DFT results

NiSi₂ (nickel silicide) (Fm-3m), Si interstitial (Siᵢ), most favourable hollow-site position identified, excluding dumbbell configurations by PBEsol + dilute-defect thermodynamics with r2SCAN vibrations (remark: not checked against measurements; which defect holds an off-stoichiometry is unsure) -> log10 of the equilibrium defect concentration per lattice site at 400 °C in the stoichiometric crystal -21.4, log10 c_eq (per lattice site) at 400 °C, Ni-rich by 0.2 at.% -22.5, log10 c_eq (per lattice site) at 400 °C, Si-rich by 0.2 at.% -19.9
Si₃Ge (P-4m2) doped with indium to 1.9×10²⁰ cm⁻³ (1.56% of the germanium sites), chemically ordered alloy, periodic neutral impurities, r2SCAN lattice of the undoped host, spin-orbit coupling neglected by TASK on r2SCAN geometries (remark: not checked against measurements) -> Fermi energy measured down from the top of the valence band in the dopant-free host with as many holes and a uniform neutralizing background 0.138 eV
aqueous reaction Si(NH₂)₃-NHSiF₃ + HF₂⁻ (Si–N scission, SiN_x cluster model), 3 added explicit waters, c(etchant) = 1 mol/L, along the associative path by B3LYP-D4/C-PCM (remark: this method missed its lab check; probably overstates the barrier, as another protonated group would leave first; ωB97M-V's Si-N barriers are far below those from measured etch rates) -> Gibbs free energy increase at 25 °C between the two points that define the ωB97M-V barrier 67.5 kJ mol⁻¹
dissociation of adsorbed MoNI₃ into adsorbed MoNI₂ and I on Mo/N-terminated β-Mo₂N(001) by harmonic transition-state theory on RPBE//rev-vdW-DF2 (remark: the program warned about an electronic state) -> log10 k_fwd (s⁻¹) at 200 °C 11.8, log10 k_fwd (s⁻¹) at 300 °C 11.9, log10 k_fwd (s⁻¹) at 400 °C 11.9, log10(k_rev/s⁻¹) at 300 °C, per site at unit coverages 7.9
wurtzite AlN (P63mc), vacancy of N, net spin 0 μB at charge -1 and 1 μB at charge -2 by DD-r2SCAN (remark: the spin is unsure) -> E(1-/2-) - E_VBM 5.77 eV, E_CBM - E(1-/2-) 0.88 eV
the reaction CCHCHCHC* → CCHCHCC* + H* on Al/Ni-terminated NiAl(110) precovered with 8.5 O per nm², 0.94 nm² cell by optB88-vdW//rev-vdW-DF2 (remark: the same calculation in rev-vdW-DF2 missed its lab check on clean surfaces' barriers; the layer rearranges into a higher form than its reference, and a lower one may exist; the surface itself rearranges) -> forward activation barrier from the adsorbed reactant 2.43 eV, activation barrier for the back reaction starting from separately adsorbed products 1.03 eV
amorphous In-Ga-Zn oxide (In:Ga:Zn = 2:1:1), O atom (neighbours Zn at 1.86 Å (which has 3 O), In at 2.19 Å (5 O), In at 2.28 Å (5 O), In at 2.47 Å (6 O); 3.86 Å from the defect) at an O vacancy (charge 0; the missing O was bonded to 3 In and 1 Ga; nearest metals In at 1.5 Å, In at 1.9 Å, Ga at 2.4 Å, In at 2.8 Å and Zn at 3.2 Å) by r2SCAN with half a core hole (remark: such values missed their lab check; a learned potential made the glass; includes a lasting rearrangement of the glass) -> ΔE_onset (O K-edge XAS, relative to the same atom without the defect) 0.11 eV, O K-edge absorption centroid shift relative to the same atom without the defect -0.64 eV
ClF₃ on the Si(100)-(2×1):F surface, one F on every dimer atom, adsorbed as the whole molecule, 0.85 per square nanometre by r2SCAN+rVV10 (remark: at best metastable, as a reacted form is lower in r2SCAN+rVV10) -> surface deformation energy 0.03 eV, ΔE_def of the adsorbate 0.07 eV, interaction energy (E_int) of the distorted fragments, adsorbate and surface -0.66 eV, E_ads,nl (nonlocal dispersion part of the adsorption energy) -0.21 eV, change in zero-point energy upon adsorption 0.02 eV, highest adsorbate harmonic frequency 757 cm⁻¹
a-InZnO (In:Zn = 1:3), In atom (bonded to 6 O; 3.64 Å from the defect) at an O vacancy (charge 0; the missing O was bonded to 4 Zn; nearest metals Zn at 1.5 Å, Zn at 1.9 Å, Zn at 2.2 Å, Zn at 2.3 Å and Zn at 3.3 Å) by r2SCAN (remark: not checked against measurements; a learned potential made the glass; includes a lasting rearrangement of the glass; with the core hole its sign may differ) -> In 1s binding energy shift without final-state effects, relative to the In average in the defect-free film -0.13 eV, ΔE_B(In 1s, initial state) with respect to the same site in the defect-free cell 0.06 eV
formation of the ZrCl(OH)⁺/Cl⁻ ion pair in electron collisions with free ZrCl₂(OH) molecules by B2GP-PLYP-D3(BJ)//ωB97X-D3(BJ) (remark: not checked against measurements) -> 0 K thermochemical limit for the reaction 8.57 eV
beta-Si3N4 (P63/m), Al on Si's site next to a vacancy of N, in its lowest form at each charge by HSE06 (remark: not checked against measurements) -> Ω_rel for q = +2 with E_F at the valence-band maximum 9.7 Å3, relaxation volume (charge state +2, electron reservoir at the CBM) 14.1 Å3, dE_f/dε_∥ ((001) biaxial strain, tension positive, charge state +2, E_F = E_VBM) -341 meV/%, strain derivative of the defect formation energy for uniaxial stress along [100] (tensile strain positive), charge state +2, E_F at the VBM, minimum over defect orientations -134 meV/%, formation energy change per unit tensile strain under [100] uniaxial stress, highest value over orientations, q = +2, E_F at the valence band maximum -68 meV/%
N on Si's site with added H near the interface of Al2O3 on Si(001), 3.5 Å into the Si from interface 1, the upper (001) face of Si against Al2O3 by TASK (remark: one site in one model; one charge is only metastable; the same calculation in HSE06 missed its lab check) -> trap energy E_T − E_V for the -1/-2 transition, referenced to the Si valence band 1.02 eV